BiZrS2 (space group C2/c); HSE06; calculated band gap with spin-orbit coupling 0.00 eV
Ta4SiSe8 (space group F-43m); r²SCAN; calculated band gap with spin-orbit coupling 0.00 eV
Ba2Rh3IrO12 (space group R3m); r²SCAN; calculated band gap with spin-orbit coupling 0.00 eV
Hf3FeCo8 (space group R3m); r²SCAN; calculated band gap with spin-orbit coupling 0.00 eV
NiIr (space group Pmmn); r²SCAN; calculated band gap with spin-orbit coupling 0.00 eV
SnTaSe4 (space group C2/c); HSE06; calculated band gap with spin-orbit coupling 0.00 eV
ScGeTe3 (space group P21/m); r2SCAN+rVV10; calculated band gap with spin-orbit coupling 0.00 eV
HfRhIn5 (space group P4/mmm); r²SCAN; calculated band gap with spin-orbit coupling 0.00 eV
La2SnTe5 (space group Pbam); HSE06; calculated band gap with spin-orbit coupling 0.00 eV
SrAu12Al6 (space group R-3m); r²SCAN; calculated band gap with spin-orbit coupling 0.00 eV
Bi12ZnO20 (space group I23); r²SCAN; calculated band gap with spin-orbit coupling 0.00 eV; vs lab value: band gap = 2.69 eV
InNbS2 (space group P63/mmc); HSE06; calculated band gap with spin-orbit coupling 0.00 eV
Zr3Bi (space group P21/m); r²SCAN; calculated band gap with spin-orbit coupling 0.00 eV; vs lab value: Zr3Bi (phase not stated): band gap = 0 eV (a metal, no gap)
TlMo3Te3 (space group P63/m); HSE06; calculated band gap with spin-orbit coupling 0.00 eV
Ta3VGe2C2 (space group P3m1); r²SCAN; calculated band gap with spin-orbit coupling 0.00 eV
Y5Pt4 (space group Pnma); r²SCAN; calculated band gap with spin-orbit coupling 0.00 eV
HoTe3 (space group Cmcm); r2SCAN+rVV10 (remark: 4f levels left out); calculated band gap with spin-orbit coupling 0.00 eV
Hf2Ti3Zn3 (space group Pmmm); r²SCAN; calculated band gap with spin-orbit coupling 0.00 eV
Ba2Pd6GaSb (space group R-3m); r²SCAN; calculated band gap with spin-orbit coupling 0.00 eV
FeSb (space group Pmma); r2SCAN+rVV10; calculated band gap with spin-orbit coupling 0.00 eV
InHf2Te4 (space group P2/m); r2SCAN+rVV10; calculated band gap with spin-orbit coupling 0.00 eV
TaWNi14 (space group P4/mmm); r²SCAN; calculated band gap with spin-orbit coupling 0.00 eV
Sc2IrAuC (space group P4/mmm); r²SCAN; calculated band gap with spin-orbit coupling 0.00 eV
La3Rh6Bi5 (space group Pmmn); r²SCAN; calculated band gap with spin-orbit coupling 0.00 eV